crystal & symmetry & system & theory & remark & result \\
\hline
Fe$_3$Sc$_2$Si & P6$_3$/mmc & - & HSE06 & - & density of states within about 0.4 eV of the Fermi level 0.384 states/eV per atom; spin polarisation near the Fermi level -35.31 %; largest spin moment on one atom 3.012 μB \\
ordered SrPt$_2$Ga$_{0.5}$Al$_{1.5}$ & C222 & - & PBEsol & - & density of states within about 0.4 eV of the Fermi level 0.488 states/eV per atom \\
güggenite (Cu$_2$MgO$_3$) & - & - & PBEsol & - & density of states within about 0.4 eV of the Fermi level 0.353 states/eV per atom \\
AgLaCaSi$_3$ & Fmmm & Sb at the Si position (site 1 of 2), substitution level 1/12 & AM05 & - & density of states within about 0.4 eV of the Fermi level 0.381 states/eV per atom \\
W$_3$TaS$_2$Se$_6$ & P3m1 & - & GFN1-xTB (tight binding) & - & density of states within about 0.4 eV of the Fermi level 0.342 states/eV per atom \\
ordered TiMoS$_{3.5}$Te$_{0.5}$ & P3m1 & neutral Te-on-S antisite (site 6 of 7), 36-atom host supercell & HSE06+D3(BJ) & - & density of states within about 0.4 eV of the Fermi level 0.211 states/eV per atom; spin polarisation near the Fermi level 31.56 %; largest spin moment on one atom 0.577 μB \\
TiSnTaS6 & Cm & neutral S vacancy (next to 1 Ta and 2 Ti), 27-atom cell & r2SCAN+D3(BJ) & - & density of states within about 0.4 eV of the Fermi level 0.370 states/eV per atom \\
AlZr$_3$S & Cmcm & - & HSE06 & - & density of states within about 0.4 eV of the Fermi level 0.494 states/eV per atom \\
theta-TaN & P$\bar{6}$m2 & Pd at the Ta position, 5.56% Pd substitution & rev-vdW-DF2 & - & density of states within about 0.4 eV of the Fermi level 0.147 states/eV per atom \\
LaAc$_3$ & Pm$\bar{3}$m & - & PBEsol & - & density of states within about 0.4 eV of the Fermi level 1.592 states/eV per atom; shear modulus (Hill average) 18.65 GPa; Young's modulus (Hill average) 45.28 GPa; energy of mixing from Ac and La in the Fm-3m structure 7.725 meV/atom; Poisson's ratio (Hill average) 0.214; longitudinal speed of sound in a polycrystal 2.452 km/s \\
Fe$_2$MnTi$_3$ & P4/mmm & Pt at the Fe position, 12.5% Pt substitution & HISS & - & density of states within about 0.4 eV of the Fermi level 0.212 states/eV per atom; spin polarisation near the Fermi level -7.89 %; net spin moment of the cell 0.558 μB; largest spin moment on one atom 1.248 μB \\
NiSi$_2$ & Fm$\bar{3}$m & Mg at the Si position, substitution level 1/32 & r²SCAN & doubtful & density of states within about 0.4 eV of the Fermi level 0.265 states/eV per atom \\
Ta$_5$TiC$_3$ & R3 & neutral missing Ti atom, 36-atom host supercell & HSE06 & - & density of states within about 0.4 eV of the Fermi level 0.340 states/eV per atom \\
TiMo2GaC2 & P63/mmc & - & LDA & - & density of states within about 0.4 eV of the Fermi level 0.446 states/eV per atom \\
In$_8$AuLa$_2$ & P4/mmm & Gd at the La position, substitution level 1/8 & HISS & - & density of states within about 0.4 eV of the Fermi level 0.335 states/eV per atom; spin polarisation near the Fermi level -0.24 %; net spin moment of the cell 7.029 μB; largest spin moment on one atom 7.208 μB \\
MoCuO$_4$-III & - & Cl at the O position (next to 1 Cu and 2 Mo), 6.25% Cl substitution & PBEsol & not the ground state & density of states within about 0.4 eV of the Fermi level 0.221 states/eV per atom; spin polarisation near the Fermi level -62.60 %; net spin moment of the cell 3 μB; largest spin moment on one atom 0.512 μB \\
AlMn$_5$ & Cmmm & - & PBEsol & - & density of states within about 0.4 eV of the Fermi level 1.167 states/eV per atom; spin polarisation near the Fermi level 41.24 %; largest spin moment on one atom 2.507 μB \\
B33 HfPt & Cmcm & - & PBEsol & - & density of states within about 0.4 eV of the Fermi level 0.491 states/eV per atom \\
InZnMg$_3$ & C2/m & - & PBEsol & - & density of states within about 0.4 eV of the Fermi level 0.387 states/eV per atom \\
Sr5Bi3O & Fmmm & neutral Sr-on-Bi antisite (site 1 of 3), 36-atom cell & HSE06 & doubtful: the average over energy may be far from the value at the Fermi level itself, and can even change the other way & density of states within about 0.4 eV of the Fermi level 0.187 states/eV per atom \\
VMg$_2$O$_4$ & Fd$\bar{3}$m & Mn at the Mg position, substitution level 1/8 & PBEsol & - & density of states within about 0.4 eV of the Fermi level 0.372 states/eV per atom; spin polarisation near the Fermi level 86.78 %; net spin moment of the cell 9 μB; largest spin moment on one atom 3.837 μB \\
Ni3Sn-type InTi$_3$ & - & Pb at the Ti position, substitution level 1/18 & PBEsol & doubtful: the average over energy may be far from the value at the Fermi level itself, and can even change the other way & density of states within about 0.4 eV of the Fermi level 1.226 states/eV per atom \\
Ta3WS7Se & Cm & Sb substituting for S (site 2 of 7), 1 in 21 & OFR2 & - & density of states within about 0.4 eV of the Fermi level 0.508 states/eV per atom \\
Pt$_2$LaB$_2$C & I4/mmm & N at the C position, substitution level 1/5 & PBEsol & - & density of states within about 0.4 eV of the Fermi level 0.367 states/eV per atom \\